| Compound | Space group | Theory | B0 [GPa] |
|---|---|---|---|
| rhombohedral ordered Ba₀.₂₅Sr₀.₇₅ | #166 | r2SCAN meta-GGA | 11 |
| orthorhombic Sc₄GaSiO | #63 | r2SCAN meta-GGA | 100 |
| cubic Tl₂MnF₆ | #225 | r2SCAN+U | 24 |
| K2MnCl2F2 | I4/mmm | r2SCAN+U | 33 |
| triclinic K₃Os(SO₂)(CN)₄·H₂O | #2 | r2SCAN+rVV10 | 31 |
| tetragonal La₂RuAgN | #123 | r2SCAN meta-GGA | 102 |
| MgAuZn4 | F-43m | r2SCAN meta-GGA | 98 |
| rhombohedral Sr₂Mg₃In | #166 | r2SCAN meta-GGA | 31 |
| monoclinic Ag₂AuSn₄ | #12 | r2SCAN meta-GGA | 69 |
| cubic Ag₃CrO₄F | #215 | r2SCAN meta-GGA | 76 |
| orthorhombic CaMnO(BO₃) | #62 | r2SCAN+U | 124 |
| monoclinic Cr₅Te₆Se₂ | #12 | r2SCAN meta-GGA | 43 |
| tetragonal Sc₁₂PdIn₃ | #123 | r2SCAN meta-GGA | 68 |
| Cu2Au3Zn3 | P-62m | r2SCAN meta-GGA | 129 |
| trigonal PdCuGa | #156 | r2SCAN meta-GGA | 152 |
| monoclinic BaMg₁₁Pd | #12 | r2SCAN meta-GGA | 39 |
| tetragonal Ba₂RhPdGe | #129 | r2SCAN meta-GGA | 41 |
| Ta2MnPt9 | P4/mmm | r2SCAN meta-GGA | 254 |
| Mn5SiB2 | I4/mcm | r2SCAN meta-GGA | 164 |
| Ba2FeRuO6 | Fm-3m | r2SCAN+U | 162 |
| tetragonal SrZn₂ | #141 | r2SCAN meta-GGA | 40 |
| BaSr2LaIn4 | R-3m | r2SCAN meta-GGA | 33 |
| tetragonal SrMgAgGe₂ | #119 | r2SCAN meta-GGA | 59 |
| Sr3InP3 | Pnma | r2SCAN+rVV10 | 46 |
| triclinic C₈H₁₄N₄O | #2 | r2SCAN+rVV10 | 12 |
| monoclinic Y₄N₂SeS₂ | #12 | r2SCAN meta-GGA | 80 |
| Hf3Fe2Si3 | Cmcm | r2SCAN meta-GGA | 159 |
| BaSr3Au4 | Im-3m | r2SCAN meta-GGA | 42 |
| monoclinic K₂C₂O₄·H₂O | #15 | r2SCAN meta-GGA | 27 |
| Sc4Pd3Au | R-3m | r2SCAN meta-GGA | 119 |
| tetragonal Ga₂Se₅ | #87 | r2SCAN+rVV10 | 30 |
| monoclinic Al₂Se₃ | #9 | r2SCAN meta-GGA | 33 |